initial complex of PtH(CH$_3$)(CO)$_2$ with BH$_3$ on the gas-phase ligand-exchange pathway to PtH$_2$(CO)$_2$ + BH$_2$CH$_3$, singlet state
functional: ωB97M-V//ωB97X-D3(BJ)
remark: not checked against measurements
H(298 K) − ΣH(free reactants, 298 K): -68.9 kJ mol⁻¹

product complex of the gas-phase protolysis YCp3 + HI → YCp2I + CpH, singlet state
functional: r2SCAN-D4//ωB97X-D3(BJ)
remark: not checked against measurements
H(298 K) − ΣH(free reactants, 298 K): -107.0 kJ mol⁻¹

product complex of the vapor-phase ligand redistribution TaH$_3$(CH$_3$O)$_2$ + AlH$_3$ → TaH$_4$(CH$_3$O) + AlH$_2$(CH$_3$O), singlet state
functional: r2SCAN-D4//ωB97X-D3(BJ)
remark: not checked against measurements
H(298 K) − ΣH(free reactants, 298 K): -150.5 kJ mol⁻¹

reaction intermediate of Rh(CH$_3$)$_3$F$_3$ + Al(CH$_3$)$_3$ → Rh(CH$_3$)$_4$F$_2$ + Al(CH$_3$)$_2$F (ligand exchange, gas phase), doublet, whose only reacting bonds are the old Al-C and the new Al-F, off the path
functional: PBE0-D3(BJ)//ωB97X-D3(BJ)
remark: not checked against measurements; a species has a lower, rearranged form
H(298 K) − ΣH(free reactants, 298 K): -258.2 kJ mol⁻¹

product complex of the gas-phase ligand exchange Rh(C2H4)2(acac) + AlCl3 → Rh(C2H4)2Cl + Al(acac)Cl2, singlet; acac: acetylacetonate
functional: PW6B95-D3(BJ)//ωB97X-D3(BJ)
remark: not checked against measurements
H(298 K) − ΣH(free reactants, 298 K): -194.9 kJ mol⁻¹

reactant complex of the gas-phase oxidative addition Ru(Me-amd)2(CO) + SiH2Cl2 → RuH(Me-amd)2(SiHCl2)(CO), singlet; Me-amd: N,N'-dimethylacetamidinate
functional: r2SCAN-D4//ωB97X-D3(BJ)
remark: not checked against measurements
H(298 K) − ΣH(free reactants, 298 K): -73.9 kJ mol⁻¹

the reactant complex of the gas-phase protolysis ReF6 + N2H4 → Re(NH2NH)F5 + HF, doublet
functional: PW6B95-D3(BJ)//ωB97X-D3(BJ)
remark: not checked against measurements; spin-contaminated; strong spin-orbit coupling is left out
H(298 K) − ΣH(free reactants, 298 K): -75.6 kJ mol⁻¹

product complex of the gas-phase protolysis W((CH3)3CN)2(N(CH3)2)2 + N2H4 → W((CH3)3CN)2(N(CH3)2)(NH2NH) + HN(CH3)2, singlet state
functional: r2SCAN-D4//ωB97X-D3(BJ)
remark: not checked against measurements
H(298 K) − ΣH(free reactants, 298 K): -37.7 kJ mol⁻¹